Calculations on the NiLaCa2 (110) surface [P4mm] (5.0 Å thick layer) with GGA-PBEsol yield a N(E) within ~0.2 eV of E_F of 1.011 states/eV per atom.

Calculations on the In2Ca4O (001) surface [I41/amd] (13.7 Å thick layer) with HSE06 hybrid DFT yield a N(E) within ~0.2 eV of E_F of 0.565 states/eV per atom.

With GGA-PBEsol, we obtain for the neutral S vacancy (site 7 of 8) in a sheet of Nb2TiSnS8 (vs. pure elements, 36 atoms/cell) an E_form of 1.76 eV.

Calculations on the neutral Co vacancy (site 2 of 5) in Ag2NiCo5 [Cm] (vs. pure elements, 24 atoms/cell) with HSE06 hybrid DFT (remark: doubtful: it includes the strain energy of another functional's geometry) yield an E_form of 0.56 eV.

With r2SCAN meta-GGA, we obtain for the neptunium diantimonide (110) surface [Cmce] (8.6 Å thick layer) a magnetic moment of 1.36 μB/atom.

Calculations on Li-site Mg (6-fold site) in HgLi4P2 [R-3m] (site fraction 1/16) with DFT-LDA yield a calculated largest E_g near the Fermi energy of 0.239 eV and a calculated gap between the highest occupied and lowest unoccupied levels of 0.000 eV.

Calculations on the PtRh2 (100) surface [I4/mmm] (4.1 Å thick layer) with MACE-MPA-0 (machine-learned potential) yield an E_surf of 2.13 J m-2.

Calculations on Sr3MgCu3 [P21/m] with r2SCAN+rVV10 yield a N(E) within ~0.4 eV of E_F of 0.571 states/eV per atom.

With HSE06 hybrid DFT, we obtain for the (11-20) surface of AuIn2SnBi [P3m1] (4.5 Å film) a calculated band gap of 0.00 eV.

With r2SCAN meta-GGA, we obtain for the (110) surface of LaYNi2Ge4 [Amm2] (5.9 Å film) a WF of 3.89 eV.

With DD-RSH-CAM, we obtain for Ba6HfO8 [Fm-3m] a calculated largest E_g near the Fermi energy of 5.005 eV and a calculated gap between the highest occupied and lowest unoccupied levels of 5.005 eV.

Calculations on C-site B in Cr23C6 [Fm-3m] (site fraction 1/6) with r2SCAN meta-GGA yield a N(E) within ~0.4 eV of E_F of 0.777 states/eV per atom.